{"formula": "amorphous In-Ga mixed oxide with a molar In-to-Ga ratio of 1:2", "case": "O atom (neighbours Ga at 1.86 Å (which has 4 O), Ga at 1.87 Å (3 O), In at 2.27 Å (6 O); 2.2 Å from the defect) at an O vacancy (charge 0; the missing O was bonded to 1 In and 2 Ga; nearest metals Ga at 1.2 Å, In at 2.2 Å, Ga at 2.6 Å, Ga at 2.8 Å and Ga at 3.5 Å)", "xc": "r²SCAN", "remark": "not checked against measurements; a learned potential made the glass; with the core hole its sign may differ", "initial-state contribution to the O 1s binding energy shift from the average over O atoms in the defect-free film [eV]": -0.05, "initial-state chemical shift of the O 1s XPS binding energy from the same atom's defect-free value [eV]": 0.50}
{"formula": "amorphous In-Ga mixed oxide with a molar In-to-Ga ratio of 2:1", "case": "O atom (bonded to 3 In; 3.61 Å from the defect) at an O vacancy (charge +2; the missing O was bonded to 2 In and 1 Ga; nearest metals In at 2.2 Å, In at 2.2 Å, Ga at 2.9 Å, In at 3.1 Å and Ga at 3.2 Å)", "xc": "r²SCAN", "remark": "not checked against measurements; a learned potential made the glass; without the cell's charged background, about 0.2 eV higher per unit of positive charge; with the core hole its sign may differ", "initial-state contribution to the O 1s binding energy shift from the average over O atoms in the defect-free film [eV]": -0.47, "initial-state chemical shift of the O 1s XPS binding energy from the same atom's defect-free value [eV]": -0.01}
{"formula": "amorphous In-Zn mixed oxide with a molar In-to-Zn ratio of 2:1", "case": "O atom (bonded to 2 In and 2 Zn; 2.77 Å from the defect) at an O vacancy holding one H (charge +1; as H on metal; the missing O was bonded to 3 In and 1 Zn; nearest metals In at 2.1 Å, In at 2.2 Å, In at 2.5 Å, Zn at 2.7 Å and In at 3.6 Å)", "xc": "r²SCAN", "remark": "not checked against measurements; a learned potential made the glass; includes a lasting rearrangement of the glass; without the cell's charged background, about 0.2 eV higher per unit of positive charge; with the core hole its sign may differ", "initial-state contribution to the O 1s binding energy shift from the average over O atoms in the defect-free film [eV]": 0.00, "initial-state chemical shift of the O 1s XPS binding energy from the same atom's defect-free value [eV]": 0.22}
{"formula": "amorphous InGaZnO4 of low density (5.53 g/cm³)", "case": "O atom (bonded to 1 In, 1 Ga and 1 Zn; 3.21 Å from the defect) at interstitial H (charge +1; as a hydroxyl; nearest metals Ga at 2.3 Å, Zn at 2.3 Å, Zn at 2.7 Å, Ga at 2.8 Å and In at 3.0 Å)", "xc": "r²SCAN", "remark": "not checked against measurements; a learned potential made the glass; without the cell's charged background, about 0.2 eV higher per unit of positive charge; with the core hole its sign may differ", "initial-state contribution to the O 1s binding energy shift from the average over O atoms in the defect-free film [eV]": -0.03, "initial-state chemical shift of the O 1s XPS binding energy from the same atom's defect-free value [eV]": 0.24}
{"formula": "amorphous Ga-Zn oxide (Ga:Zn = 1:5)", "case": "O atom (bonded to 1 Ga and 3 Zn; 2.66 Å from the defect) at an O vacancy holding two H (charge 0; as two H on metals; the missing O was bonded to 1 Ga and 3 Zn; nearest metals Ga at 1.6 Å, Zn at 2.1 Å, Zn at 2.2 Å, Zn at 3.0 Å and Zn at 3.5 Å)", "xc": "r²SCAN", "remark": "not checked against measurements; a learned potential made the glass; includes a lasting rearrangement of the glass; with the core hole its sign may differ", "initial-state contribution to the O 1s binding energy shift from the average over O atoms in the defect-free film [eV]": -0.43, "initial-state chemical shift of the O 1s XPS binding energy from the same atom's defect-free value [eV]": -0.48}
{"formula": "amorphous mixed oxide of indium, gallium and zinc in the atomic proportions 3:2:1", "case": "O atom (bonded to 3 In and 1 Ga; 2.86 Å from the defect) at an O vacancy holding two H (charge +2; as one H on metal and a hydroxyl; the missing O was bonded to 2 In and 1 Ga; nearest metals In at 2.0 Å, In at 2.1 Å, Ga at 2.8 Å, Ga at 3.0 Å and Ga at 3.4 Å)", "xc": "r²SCAN", "remark": "not checked against measurements; a learned potential made the glass; without the cell's charged background, about 0.2 eV higher per unit of positive charge; with the core hole its sign may differ", "initial-state contribution to the O 1s binding energy shift from the average over O atoms in the defect-free film [eV]": 0.52, "initial-state chemical shift of the O 1s XPS binding energy from the same atom's defect-free value [eV]": 0.49}
{"formula": "amorphous In-Zn mixed oxide with a molar In-to-Zn ratio of 1:2", "case": "O atom (bonded to 2 In and 2 Zn; 3.48 Å from the defect) at an O vacancy holding one H (charge +1; as H on metal; the missing O was bonded to 2 In and 2 Zn; nearest metals Zn at 2.0 Å, In at 2.1 Å, Zn at 2.1 Å, In at 2.5 Å and Zn at 2.9 Å)", "xc": "r²SCAN", "remark": "not checked against measurements; a learned potential made the glass; without the cell's charged background, about 0.2 eV higher per unit of positive charge; with the core hole its sign may differ", "initial-state contribution to the O 1s binding energy shift from the average over O atoms in the defect-free film [eV]": 0.25, "initial-state chemical shift of the O 1s XPS binding energy from the same atom's defect-free value [eV]": -0.18}
{"formula": "amorphous In-Zn oxide (In:Zn = 1:5)", "case": "O atom (bonded to 1 In and 3 Zn; 3.74 Å from the defect) at an O vacancy holding one H (charge -1; as H on metal; the missing O was bonded to 1 In and 3 Zn; nearest metals Zn at 1.7 Å, Zn at 1.9 Å, In at 2.1 Å, Zn at 2.6 Å and Zn at 2.9 Å)", "xc": "r²SCAN", "remark": "not checked against measurements; a learned potential made the glass; it may ionize in a larger cell; metals trap two of the electrons, and in HSE06 such forms are almost never as stable as charge +1; without the cell's charged background, about 0.2 eV higher per unit of positive charge; with the core hole its sign may differ", "initial-state contribution to the O 1s binding energy shift from the average over O atoms in the defect-free film [eV]": -0.17, "initial-state chemical shift of the O 1s XPS binding energy from the same atom's defect-free value [eV]": -0.42}
{"formula": "amorphous In-Ga mixed oxide with a molar In-to-Ga ratio of 1:5", "case": "O atom (bonded to 1 In and 2 Ga; 3.86 Å from the defect) at interstitial H (charge -1; as H on metal; nearest metals Ga at 1.5 Å, Ga at 2.7 Å, Ga at 2.9 Å, In at 3.2 Å and Ga at 3.3 Å)", "xc": "r²SCAN", "remark": "not checked against measurements; a learned potential made the glass; usually not the lowest form at this charge; includes a lasting rearrangement of the glass; without the cell's charged background, about 0.2 eV higher per unit of positive charge; with the core hole its sign may differ", "initial-state contribution to the O 1s binding energy shift from the average over O atoms in the defect-free film [eV]": 0.07, "initial-state chemical shift of the O 1s XPS binding energy from the same atom's defect-free value [eV]": 0.20}
{"formula": "amorphous mixed oxide of indium, gallium and zinc in the atomic proportions 2:1:3", "case": "O atom (bonded to 2 In and 2 Zn; 2.67 Å from the defect) at interstitial H (charge +1; as a hydroxyl; nearest metals Zn at 2.4 Å, Zn at 2.4 Å, In at 2.5 Å, In at 2.6 Å and In at 2.7 Å)", "xc": "r²SCAN", "remark": "not checked against measurements; a learned potential made the glass; without the cell's charged background, about 0.2 eV higher per unit of positive charge; with the core hole its sign may differ", "initial-state contribution to the O 1s binding energy shift from the average over O atoms in the defect-free film [eV]": 0.06, "initial-state chemical shift of the O 1s XPS binding energy from the same atom's defect-free value [eV]": 0.04}
{"formula": "amorphous In-Ga mixed oxide with a molar In-to-Ga ratio of 1:1", "case": "O atom (bonded to 3 In; 3.82 Å from the defect) at an O vacancy holding one H (charge +1; as H on metal; the missing O was bonded to 1 In and 2 Ga; nearest metals Ga at 1.6 Å, In at 2.1 Å, Ga at 2.1 Å, In at 3.5 Å and Ga at 3.7 Å)", "xc": "r²SCAN", "remark": "not checked against measurements; a learned potential made the glass; without the cell's charged background, about 0.2 eV higher per unit of positive charge; with the core hole its sign may differ", "initial-state contribution to the O 1s binding energy shift from the average over O atoms in the defect-free film [eV]": -0.28, "initial-state chemical shift of the O 1s XPS binding energy from the same atom's defect-free value [eV]": 0.02}
{"formula": "amorphous In-Ga-Zn oxide (In:Ga:Zn = 1:3:2)", "case": "O atom (bonded to 2 Ga and 1 Zn; 3.56 Å from the defect) at interstitial H (charge +1; as a hydroxyl; nearest metals Ga at 2.4 Å, Zn at 2.6 Å, In at 3.0 Å, Ga at 3.1 Å and Zn at 3.3 Å)", "xc": "r²SCAN", "remark": "not checked against measurements; a learned potential made the glass; without the cell's charged background, about 0.2 eV higher per unit of positive charge; with the core hole its sign may differ", "initial-state contribution to the O 1s binding energy shift from the average over O atoms in the defect-free film [eV]": 0.41, "initial-state chemical shift of the O 1s XPS binding energy from the same atom's defect-free value [eV]": 0.04}